Calculated properties

[DFT (r2SCAN)] Al2AuS3I (space group Cm, no. 8): lowest Γ-point phonon frequency excluding acoustic modes (imaginary reported as negative) = -54.01 cm^-1, orientationally averaged electronic relative permittivity ε_r,∞ = 5.503, polarization-averaged long-wavelength refractive index = 2.346
[DFT (r2SCAN)] Mo2TiSi2C5 (space group P3m1, no. 156): unit-cell edge length a = 3.168 Å, lattice parameter c = 13.59 Å, ρ_calc = 5.006 g/cc, mean nearest-neighbour distance = 1.946 Å